According to r²SCAN, PdNiSi (Amm2, #38) (remark: doubtful: it includes the strain energy of another functional's geometry) has a formation enthalpy of -0.54 eV per atom.